First-principles data

crystal & space group & case & functional & remark & CQ(¹⁷O) [MHz] & ∫(ρ↑ − ρ↓) dV over the atom's Voronoi cell [electrons] \\
\hline
HfO2 & Pca2_1, orthorhombic & pair made of a C dopant on an O site and an interstitial H atom, charge 0, spin 1/2, on the O site with 3 Hf at a mean 2.10 Å, about C1 symmetry, nucleus: O with 3 Hf at 2.03 to 2.18 Å, 2.78 Å from the atom with the most spin & r²SCAN on HSE06 geometries & this charge is never the stable one; the electron may be partly the host's own & 1.39 & 0.041 \\